First-principles data

Task: estimate the SCAN result for Sn_Cu in Cu₂Al₃ in P3̄m1, no. 164 (sublattice concentration 1/12) (remark: doubtful: it includes the strain energy of another functional's geometry).
Answer: substitution energy E_sub 3.1 eV